Computed values

At the LDA level, MgSc2Se2Te2 (P1) shows an atomic volume of 31 Å³/atom.
At the r2SCAN level, MgGa3 (Pm-3m) (remark: doubtful: two programs disagree under PBEsol) shows a volumetric mass density of 5.493 g/cc.
At the r2SCANh level, Cs2PdSe2 (Immm) shows a theoretical minimum vertical band gap of 2.189 eV.
At the M06 level, ordered Ba0.5Sr0.5Te (P4/mmm) (-1% uniaxial strain along [001]) shows a theoretical minimum vertical band gap of 3.015 eV.
At the WC level, MnNi5Sn2N2 (I4/mmm) shows a net magnetization of 0.3 μB/atom.
According to SevenNet-0 (machine-learned potential), BeHgCdTe3 (Imm2) has a min. optical phonon freq. at Γ (imag. as negative) of 26.74 cm-1.
According to r2SCAN, ScPdP (F-43m) has an effective mass of electrons of 0.98 m0.
According to PET-OMat-S (machine-learned potential), HfTi3Mo2Pt2 (I4mm) (-1.2% biaxial strain in the (110) plane) (remark: without LO-TO splitting) has a maximum zone-center phonon frequency (no LO-TO splitting) of 287 cm-1.
According to r2SCAN, Sc2MoGa3 (R-3m) has a formation energy of -0.5 eV per atom.
According to mBEEF, ordered TiIn0.5Al0.5 (I-4m2) has a theoretical bandgap energy of 0.0 eV.
At the HISS level, ZrCuGe (P6_3/mmc) shows a min. optical phonon freq. at Γ (imag. as negative) of 79.06 cm-1.
At the r2SCAN+SOC level, BaPdCdGa (R3m) shows an atomic volume of 26 Å³/atom.
According to LDA, CsK2Na2H5 (C2/m) (remark: doubtful: it includes the strain energy of another functional's geometry) has an E_mix (ref. CsK4H5 and CsNa4H5, both C2/m) of 22.80 meV atom⁻¹.
At the rev-vdW-DF2 level, B3N2Sb (P3m1) shows an atomic volume of 10 Å³/atom.
According to PET-OMat-S (machine-learned potential), HfPdPb (F-43m) has a polycrystalline shear modulus in the Voigt-Reuss-Hill approximation of 46.12 GPa, an E_Hill of 121.0 GPa, an elastic stiffness constant C11 of 159.2 GPa, an elastic stiffness constant C12 of 80.61 GPa, an elastic stiffness constant C44 of 51.35 GPa and a Poisson's ratio (Hill) of 0.311.
According to r2SCAN+rVV10, HfZr3Ni2 (P4mm) has a density of electronic states g(E) within roughly 0.2 eV on either side of the Fermi level of 0.812 states/eV per atom.
According to r2SCAN-L, SrAg2GaGe (I4mm) has a density of electronic states g(E) within roughly 0.2 eV on either side of the Fermi level of 0.398 states/eV per atom.
According to r2SCAN, In4AlP4Sb (R3m) (on the lattice of In4AlAs4Sb) (remark: without LO-TO splitting) has a maximum zone-center phonon frequency (no LO-TO splitting) of 389 cm-1.
At the PBEsol level, Pd5SnP (P4/mmm) shows a formation energy of -0.6 eV per atom.
At the HSE06 level, ZnCdAs2O7 (Cc) shows an atomic volume of 13 Å³/atom.
According to r2SCAN, Nb3Sb (Pm-3n) (at 4 GPa) has a cell length a of 5.241 Å, a volumetric mass density of 9.239 g/cc, a mean nearest-neighbor separation of 2.698 Å, a smallest first-neighbour distance of niobium of 2.620 Å, a longest center-to-vertex distance in the Nb coordination polyhedron of 3.209 Å and a change in cell volume of -2.091 %. When Nb3Sb (A15, Pm-3n) at ambient pressure is measured, a = 5.262 Å. When Nb3Sb (β-W, Pm-3n) at ambient pressure is measured, the density is 9.126 g/cm³.
According to PBEsol, KRbLiVTe4 (I-4) has a formation energy of -0.6 eV per atom.
At the r2SCAN level, ScCdNi4 (F-43m) (-2% uniaxial strain along [001]) shows a min. optical phonon freq. at Γ (imag. as negative) of 134.1 cm-1.
At the HSE06 level, Cu2AgB (R3m) (remark: doubtful: the k-mesh, or the interpolation on it, may be too coarse) shows a density of electronic states g(E) within roughly 0.2 eV on either side of the Fermi level of 0.292 states/eV per atom and an average Fermi velocity of 5.154 10⁵ m/s.